DFT results

When La4Pb3 (space group I-43d) (r2SCAN structure) is calculated with PBEsol + Boltzmann transport with a constant relaxation time (remark: the same calculation in r2SCAN missed its lab check on Hall coefficients for a constant mean free path; its Fermi surface is small, so slight doping could change this greatly; it has a gap, or nearly one, in some functional, so may be no metal; the mean Hall coefficient's sign depends on the scattering that is assumed), the low-field Hall coefficient R$_{0}$ at T = 295 K is 201 ×10⁻¹⁰ m³/C. We ran PBEsol + Boltzmann transport with a constant relaxation time on tetragonal CaIrSi$_{3}$ (space group I4mm, tetragonal) (DFT-r2SCAN optimised crystal structure) (remark: the same calculation in r2SCAN missed its lab check on Hall coefficients for a constant mean free path) and found that its low-field ordinary Hall constant at 295 K for a field applied along the a direction (positive if hole-like) is 2.89 ×10⁻¹⁰ m³/C, its low-field ordinary R$_{H}$ (295 K, H ∥ c) is 1.19 ×10⁻¹⁰ m³/C and its ordinary R$_{H}$ at 295 K (low-field limit, directional average, negative if electron-like) is 2.33 ×10⁻¹⁰ m³/C. We ran r²SCAN + Boltzmann transport with a constant mean free path on C36 NbZn$_{2}$ (space group P6$_{3}$/mmc, hexagonal) (DFT-r2SCAN optimised crystal structure) (remark: this method missed its lab check; the mean Hall coefficient's sign depends on the scattering that is assumed; the bands' parts of the mean Hall coefficient nearly cancel, so unequal scattering could change even its sign) and found that its low-field ordinary Hall constant at 295 K for a field applied along the a direction (positive if hole-like) is 6.34 ×10⁻¹⁰ m³/C, its low-field ordinary R$_{H}$ (295 K, H ∥ c) is -1.64 ×10⁻¹⁰ m³/C and its ordinary R$_{H}$ at 295 K (low-field limit, directional average, negative if electron-like) is 3.68 ×10⁻¹⁰ m³/C. We ran LAK + Boltzmann transport with a constant relaxation time on orthorhombic LuRhIn (space group Pnma, orthorhombic) (at the r2SCAN equilibrium geometry, lattice constants ordered b < a < c) (remark: the same calculation in r2SCAN missed its lab check on Hall coefficients for a constant mean free path; so anisotropic that a polycrystal's value can lie far from the mean) and found that its low-field ordinary Hall constant at 295 K for a field applied along the a direction (positive if hole-like) is 4.07 ×10⁻¹⁰ m³/C, its ordinary R$_{H}$ at 295 K (H ∥ b, low-field limit, negative if electron-like) is 5.91 ×10⁻¹⁰ m³/C, its low-field ordinary R$_{H}$ (295 K, H ∥ c) is 3.48 ×10⁻¹⁰ m³/C and its ordinary R$_{H}$ at 295 K (low-field limit, directional average, negative if electron-like) is 4.49 ×10⁻¹⁰ m³/C. When Rh7B3 (space group P63mc) (r2SCAN structure) is calculated with LAK + Boltzmann transport with a constant mean free path (remark: the same calculation in r2SCAN missed its lab check), the low-field ordinary Hall constant at 295 K for a field applied along the a direction (positive if hole-like) is 0.134 ×10⁻¹⁰ m³/C, the low-field ordinary R$_{H}$ (295 K, H ∥ c) is 3.10 ×10⁻¹⁰ m³/C and the ordinary R$_{H}$ at 295 K (low-field limit, directional average, negative if electron-like) is 1.12 ×10⁻¹⁰ m³/C. We ran PBEsol + Boltzmann transport with a constant mean free path on Ba2PdP3 (space group P21/c) (r2SCAN structure, axes a < b < c) (remark: the same calculation in r2SCAN missed its lab check; without dispersion, so weakly bound layers or chains may lie too far apart; a component's sign depends on the scattering that is assumed; so anisotropic that a polycrystal's value can lie far from the mean) and found that its ordinary R$_{H}$ at 295 K (low-field limit, directional average, negative if electron-like) is 1.21 ×10⁻¹⁰ m³/C. When tetragonal Os$_{2}$Al$_{3}$ (space group I4/mmm, tetragonal) (DFT-r2SCAN optimised crystal structure) is calculated with r²SCAN + Boltzmann transport with a constant mean free path (remark: this method missed its lab check; so anisotropic that a polycrystal's value can lie far from the mean), the low-field ordinary Hall constant at 295 K for a field applied along the a direction (positive if hole-like) is 2.17 ×10⁻¹⁰ m³/C, the low-field ordinary R$_{H}$ (295 K, H ∥ c) is 4.88 ×10⁻¹⁰ m³/C and the ordinary R$_{H}$ at 295 K (low-field limit, directional average, negative if electron-like) is 3.07 ×10⁻¹⁰ m³/C. We ran HSE06 + Boltzmann transport with a constant relaxation time on orthorhombic Li$_{2}$Rh$_{3}$B$_{2}$ (space group Pbam, orthorhombic) (DFT-r2SCAN optimised structure, c$_{0}$ < a$_{0}$ < b$_{0}$) (remark: the same calculation in r2SCAN missed its lab check on Hall coefficients for a constant mean free path; the mean Hall coefficient's sign depends on the scattering that is assumed) and found that its low-field ordinary Hall constant at 295 K for a field applied along the a direction (positive if hole-like) is 6.74 ×10⁻¹⁰ m³/C, its ordinary R$_{H}$ at 295 K (H ∥ b, low-field limit, negative if electron-like) is 4.83 ×10⁻¹⁰ m³/C, its low-field ordinary R$_{H}$ (295 K, H ∥ c) is -11.4 ×10⁻¹⁰ m³/C and its ordinary R$_{H}$ at 295 K (low-field limit, directional average, negative if electron-like) is 0.058 ×10⁻¹⁰ m³/C. When orthorhombic Sc$_{3}$RhC$_{4}$ (space group Immm, orthorhombic) (r2SCAN-optimized geometry with lattice parameters a < b < c) is calculated with r²SCAN + Boltzmann transport with a constant mean free path (remark: this method missed its lab check; the lattice has imaginary phonons at 295 K in one or more functionals; a component's sign depends on the scattering that is assumed; so anisotropic that a polycrystal's value can lie far from the mean), the low-field ordinary Hall constant at 295 K for a field applied along the a direction (positive if hole-like) is -3.49 ×10⁻¹⁰ m³/C, the ordinary R$_{H}$ at 295 K (H ∥ b, low-field limit, negative if electron-like) is 6.77 ×10⁻¹⁰ m³/C, the low-field ordinary R$_{H}$ (295 K, H ∥ c) is 3.03 ×10⁻¹⁰ m³/C and the ordinary R$_{H}$ at 295 K (low-field limit, directional average, negative if electron-like) is 2.10 ×10⁻¹⁰ m³/C. When D022 Al$_{3}$Ta (space group I4/mmm, tetragonal) (DFT-r2SCAN optimised crystal structure) is calculated with LAK + Boltzmann transport with a constant mean free path (remark: the same calculation in r2SCAN missed its lab check; the mean Hall coefficient's sign depends on the scattering that is assumed), the low-field ordinary Hall constant at 295 K for a field applied along the a direction (positive if hole-like) is -7.00 ×10⁻¹⁰ m³/C, the low-field ordinary R$_{H}$ (295 K, H ∥ c) is 36.9 ×10⁻¹⁰ m³/C and the ordinary R$_{H}$ at 295 K (low-field limit, directional average, negative if electron-like) is 7.62 ×10⁻¹⁰ m³/C. When tetragonal SrPtGe$_{3}$ (space group I4mm, tetragonal) (DFT-r2SCAN optimised crystal structure) is calculated with PBEsol + Boltzmann transport with a constant mean free path (remark: the same calculation in r2SCAN missed its lab check), the low-field ordinary Hall constant at 295 K for a field applied along the a direction (positive if hole-like) is 0.377 ×10⁻¹⁰ m³/C, the low-field ordinary R$_{H}$ (295 K, H ∥ c) is 4.51 ×10⁻¹⁰ m³/C and the ordinary R$_{H}$ at 295 K (low-field limit, directional average, negative if electron-like) is 1.75 ×10⁻¹⁰ m³/C. When MoNiP (space group P-62m) (r2SCAN structure) is calculated with LAK + Boltzmann transport with a constant relaxation time (remark: the same calculation in r2SCAN missed its lab check on Hall coefficients for a constant mean free path), the low-field ordinary Hall constant at 295 K for a field applied along the a direction (positive if hole-like) is -10.4 ×10⁻¹⁰ m³/C, the low-field ordinary R$_{H}$ (295 K, H ∥ c) is -10.2 ×10⁻¹⁰ m³/C and the ordinary R$_{H}$ at 295 K (low-field limit, directional average, negative if electron-like) is -10.4 ×10⁻¹⁰ m³/C. When TiSi2-type TiGe$_{2}$ (r2SCAN-optimized geometry with lattice parameters a < b < c) is calculated with LAK + Boltzmann transport with a constant mean free path (remark: the same calculation in r2SCAN missed its lab check; the mean Hall coefficient's sign depends on the scattering that is assumed), the low-field ordinary Hall constant at 295 K for a field applied along the a direction (positive if hole-like) is 2.27 ×10⁻¹⁰ m³/C, the ordinary R$_{H}$ at 295 K (H ∥ b, low-field limit, negative if electron-like) is 1.72 ×10⁻¹⁰ m³/C, the low-field ordinary R$_{H}$ (295 K, H ∥ c) is 1.23 ×10⁻¹⁰ m³/C and the ordinary R$_{H}$ at 295 K (low-field limit, directional average, negative if electron-like) is 1.74 ×10⁻¹⁰ m³/C. When monoclinic ReGe$_{2}$ (space group C2/m, monoclinic) (r²SCAN geometry, b < c < a setting) is calculated with r²SCAN + Boltzmann transport with a constant relaxation time (remark: this method missed its lab check on Hall coefficients for a constant mean free path; a component's sign depends on the scattering that is assumed; so anisotropic that a polycrystal's value can lie far from the mean), the ordinary R$_{H}$ at 295 K (low-field limit, directional average, negative if electron-like) is 4.88 ×10⁻¹⁰ m³/C. We ran PBEsol + Boltzmann transport with a constant mean free path on tetragonal CaIr$_{2}$Ge$_{2}$ (space group I4/mmm, tetragonal) (DFT-r2SCAN optimised crystal structure) (remark: the same calculation in r2SCAN missed its lab check) and found that its low-field ordinary Hall constant at 295 K for a field applied along the a direction (positive if hole-like) is 2.22 ×10⁻¹⁰ m³/C, its low-field ordinary R$_{H}$ (295 K, H ∥ c) is -3.05 ×10⁻¹⁰ m³/C and its ordinary R$_{H}$ at 295 K (low-field limit, directional average, negative if electron-like) is 0.461 ×10⁻¹⁰ m³/C. When YPtIn (space group P-62m) (r2SCAN structure) is calculated with r²SCAN + Boltzmann transport with a constant relaxation time (remark: this method missed its lab check on Hall coefficients for a constant mean free path; so anisotropic that a polycrystal's value can lie far from the mean), the low-field ordinary Hall constant at 295 K for a field applied along the a direction (positive if hole-like) is 2.54 ×10⁻¹⁰ m³/C, the low-field ordinary R$_{H}$ (295 K, H ∥ c) is 14.8 ×10⁻¹⁰ m³/C and the ordinary R$_{H}$ at 295 K (low-field limit, directional average, negative if electron-like) is 6.64 ×10⁻¹⁰ m³/C.